Ti2CF2, sheet by DFT (r2SCAN) → unit-cell edge length a 3.039 Å, vertical distance between the top and bottom atoms 4.741 Å
orthorhombic YRu2GeC [Cmcm], neutral native C interstitial, 30-atom simulation cell by r2SCAN+D3(BJ)+SOC → density of states within about 0.4 eV of the Fermi energy 0.458 states/eV per atom